{"formula": "SnGeSi3", "sg": "R3m", "xc": "PBEsol", "remark": "without LO-TO splitting", "highest optical phonon frequency at Γ [cm⁻¹]": 463}
{"formula": "Rb₂SnF₂Cl₄", "sg": "C2/m", "case": "fixed Rb₂GeF₂Cl₄ cell", "xc": "r2SCAN0", "calculated minimum direct band gap [eV]": 6.013}
{"formula": "Ca₅MgSSe₅", "sg": "Cm", "xc": "r²SCAN", "static relative permittivity": 13.5}
{"formula": "TiNb₆In", "sg": "Pm3̄", "xc": "PBEsol", "incompressibility [GPa]": 169}
{"formula": "ordered GaP₀.₇₅As₀.₂₅", "sg": "R3̄m", "xc": "GFN1-xTB (tight binding)", "volume [Å³/atom]": 18.8}
{"formula": "CsRbPdS2", "sg": "Imm2", "xc": "optB86b-vdW", "calculated energy gap [eV]": 1.05}
{"formula": "VCoSi", "sg": "F4̄3m", "xc": "r²SCAN", "ΔHf [eV/atom]": -0.55}
{"formula": "Ba3Ca", "sg": "P4/mmm", "xc": "PBEsol", "ΔHf [eV/atom]": 0.02}
{"formula": "FePtNi", "sg": "I4mm", "case": "biaxially strained by +0.8% in the (110) plane", "xc": "PET-OMat-S (machine-learned potential)", "remark": "without LO-TO splitting", "highest optical phonon frequency at Γ [cm⁻¹]": 257}
{"formula": "CaZnIn5", "sg": "P4/mmm", "xc": "PBEsol", "ΔHf [eV/atom]": -0.18}
{"formula": "As₂S₃", "sg": "C2/m", "xc": "r2SCAN+D3(BJ)", "remark": "without LO-TO splitting", "highest optical phonon frequency at Γ [cm⁻¹]": 359}
{"formula": "Ni6Ga4AlSn", "sg": "I4/mmm", "xc": "r²SCAN", "remark": "without LO-TO splitting", "highest optical phonon frequency at Γ [cm⁻¹]": 278}
{"formula": "Cd2HgZnTe4", "sg": "Cm", "xc": "PET-OMat-S (machine-learned potential)", "volume [Å³/atom]": 34.7}
{"formula": "BaSnN₂", "sg": "P4/nmm", "xc": "HSE06", "calculated energy gap [eV]": 0.95}
{"formula": "LuRu₃B", "sg": "Pm3̄m", "xc": "HSE06", "Hill-averaged Poisson ratio": 0.264, "isotropic aggregate VP [km s⁻¹]": 5.808, "polycrystalline shear wave velocity [km s⁻¹]": 3.290, "θD from the mean sound velocity [K]": 450.4}
{"formula": "CoNiF₂Br₂", "sg": "Pm", "xc": "rVV10", "magnetization M [Bohr magnetons per atom]": 0.83}
{"formula": "Cd3Pt4In", "sg": "I4/mmm", "xc": "HSE06", "ΔHf [eV/atom]": -0.52}
{"formula": "ZnMn4S2Te3", "sg": "R3m", "xc": "HSE12", "calculated energy gap [eV]": 1.32}
{"formula": "Al₂InP₃", "sg": "P6₃22", "case": "biaxially strained by -1.2% in the (101̄0) plane", "xc": "r²SCAN", "average DOS within approximately ±0.4 eV of the Fermi level [states/eV per atom]": 0.266, "strain energy per atom [meV/atom]": 2.670, "mean biaxial stress (tension positive) [GPa]": -2.158}
{"formula": "LiAuO₂", "sg": "Cmcm", "xc": "PET-OMat-S (machine-learned potential)", "volume [Å³/atom]": 13.2}
{"formula": "YOs₂P₂", "sg": "I4/mmm", "xc": "PET-OMat-S (machine-learned potential)", "incompressibility [GPa]": 169}
{"formula": "ZrTi₂Ag", "sg": "P4/mmm", "xc": "EAM (force field)", "remark": "without LO-TO splitting", "highest optical phonon frequency at Γ [cm⁻¹]": 245}
{"formula": "Nb₂IrPt₅", "sg": "I4/mmm", "xc": "HSE06", "incompressibility [GPa]": 291}
{"formula": "Ti₂W₃", "sg": "R3̄m", "case": "biaxially strained by +2% in the (0001) plane", "xc": "PBEsol", "frequency of the lowest Γ-point optical mode (negative values denote imaginary frequencies) [cm⁻¹]": 141.7}
{"formula": "cubic Hf3N4", "sg": "I-43d", "case": "-1.5% uniaxial strain along [110]", "xc": "PET-MAD-S 1.6 (machine-learned potential)", "strain energy per atom [meV/atom]": 2.017, "uniaxial normal stress (compression negative) [GPa]": -4.156}
{"formula": "Cu₂ZnBr₄", "sg": "P4̄2m", "case": "pressurized to 4.5 GPa", "xc": "LDA", "calculated minimum direct band gap [eV]": 1.099}
{"formula": "La3GaO", "sg": "Pm-3m", "xc": "HSE06", "ΔHf [eV/atom]": -1.46}
{"formula": "Li₂BaO₂", "sg": "P3̄m1", "xc": "HSE06", "calculated energy gap [eV]": 4.61}
{"formula": "ZnNbF₆", "sg": "P312", "case": "pressurized to 5 GPa", "xc": "r²SCAN", "frequency of the lowest Γ-point optical mode (negative values denote imaginary frequencies) [cm⁻¹]": 103.3}
{"formula": "GaAl2PSb2", "sg": "P3m1", "xc": "PBEsol", "remark": "without LO-TO splitting", "highest optical phonon frequency at Γ [cm⁻¹]": 418}
{"formula": "IrCu₂Al₄", "sg": "Cmmm", "xc": "PBEsol", "remark": "without LO-TO splitting", "highest optical phonon frequency at Γ [cm⁻¹]": 392}
{"formula": "CuF3", "sg": "C2/m", "xc": "r2SCAN+D3(BJ)", "remark": "without LO-TO splitting", "highest optical phonon frequency at Γ [cm⁻¹]": 518}